Calculated properties

When a surface Co atom (bonded to 9 Co, and to Si of the adsorbate; level with the adsorbate-free surface's top heavy atom; one of 2 alike) beside the adsorbed product of the step SiH2Cl* → SiH2* + Cl* (earlier: SiH2Cl2 dissociates at its bond to Cl) on clean Co(0001) (adsorbed at an areal density of 1.19/nm²) is calculated with r2SCAN ΔSCF on r2SCAN+rVV10 geometries (remark: its lab check passed, but had no case like this; the product may have lower forms; about the mean of a spin-split line), the Co 2p3/2 binding energy shift relative to the substrate peak is -0.05 eV, the Co 2p3/2 CLS in the initial-state approximation, relative to the substrate peak is -0.13 eV and the final-state contribution to the Co 2p3/2 core-level shift relative to the substrate peak is 0.08 eV.